{"formula": "Co4 P4 Se3 Te1", "sg": "No. 7", "xc": "HSEsol", "electron band mass [mₑ]": 1.13}
{"formula": "As1 Ca1 S1 Y1", "sg": "No. 160", "xc": "TASK", "remark": "doubtful", "electron band mass [mₑ]": 0.33}
{"formula": "Ag2Al2SeS3", "sg": "C2", "xc": "WC", "electron band mass [mₑ]": 0.19}
{"formula": "Cd2 Mg2 S1 Se3", "sg": "No. 8", "xc": "PBEsol", "electron band mass [mₑ]": 0.14}
{"formula": "Bi1 Lu1 O8 Sb1 Y1", "sg": "No. 5", "xc": "r2SCAN", "electron band mass [mₑ]": 0.42}
{"formula": "LaTl5Te4", "sg": "C2/m", "xc": "PBEsol", "electron band mass [mₑ]": 0.32}
{"formula": "Mg1 S2 Zn1", "sg": "No. 8", "xc": "HSE06", "electron band mass [mₑ]": 0.23}
{"formula": "C1 F1 Sr1", "sg": "No. 12", "xc": "r2SCAN", "electron band mass [mₑ]": 0.88}